- HfPtSe3Te in P3m1: r2SCAN+rVV10 V/N 25.1 A^3/atom
- Zn4S2SeTe in Amm2: DFT-HSE06 V/N 22.9 A^3/atom
- TaPd2Zn in P4/mmm: OFR2 V/N 14.8 A^3/atom
- SrCaAlNbO6 in F-43m: B1WC V/N 11.3 A^3/atom